Calculations on SiH₃CH₃(ads) → SiH₂CH₃(ads) + H(ads) on TaSi₂(10-12) (Si termination, Br precoverage 7.9 nm⁻²) (1.53 nm² surface supercell) with RPBE//rev-vdW-DF2 (remark: the surface itself rearranges; the layer rearranges into a higher form than its reference, and a lower one may exist; the layer has a lower arrangement that the search missed; may include a further rebuilding of the surface; only an estimate, as no saddle converged) yield an E_a of the reverse step, with the products adsorbed apart as the reference of 0.93 eV.
Calculations on an O vacancy with 2 Al in place of 2 Hf beside it near the interface of amorphous HfO2 on amorphous InGaZnO4 (5.7 Å into the amorphous HfO2 from interface 1) with HSE (remark: one site in one model; the defect moves or rebonds away from this site; includes a wider rearrangement of the stack; involves a charge at which the stack's own anions bond to each other; this method missed its lab check) yield a (+4/+3) charge transition level above the VBM of amorphous InGaZnO₄ of 1.50 eV.
With HSE, we obtain for the Mg–Y complex (Mg_Al–Y_Al) in alpha-Al₂O₃ (charge +2, spin 3/2, about C1 symmetry, nucleus: O with 2 Al at 1.91 to 1.92 Å, 1 Mg at 2.00 Å, 1 Y at 2.12 Å and 1 O at 2.18 Å, 2.62 Å from the atom with the most spin) a ¹⁷O HFC principal value A_ii (lowest in magnitude) of -5.93 MHz, a principal component of A(¹⁷O) with the second-largest magnitude of -7.62 MHz, a ¹⁷O HFC principal value A_ii (greatest in magnitude) of -55.0 MHz and a core contribution to the ¹⁷O Fermi contact term of 13.9 MHz.
Calculations on CoCp(CO)2 adsorbed on fluorinated monoclinic ZrO2(-111), with 18.0 F per nm² (adsorbed without dissociation, 0.75/nm²) with r2SCAN+rVV10 (remark: the surface is metastable, as it has a lower form; a bond of the surface opens) yield a q_ads (Bader, net) of 0.09 e and a VL shift upon adsorption of -0.89 eV.